First-principles data

polar orthorhombic (Pca21) HfO2, (011) film at +1% biaxial strain, single domain, axis 1 the long one and 3 along the polarization as counted from fluorite by r²SCAN+rVV10 (remark: not checked against measurements) → e33 piezoelectric coefficient -1.48 C m⁻², e31 piezoelectric coefficient -2.05 C m⁻², e32 piezoelectric coefficient -1.59 C m⁻², e15 piezoelectric coefficient -0.36 C m⁻², e24 piezoelectric coefficient 0.59 C m⁻²
the reaction SiH2I2* → SiHI2* + H* on Co/Si-terminated CoSi(100) by optB88-vdW//rev-vdW-DF2 (remark: the same calculation in rev-vdW-DF2 missed its lab check; it probably has a faster way to split; an earlier saddle may be higher) → ETS − E(gas-phase reactant) -1.84 eV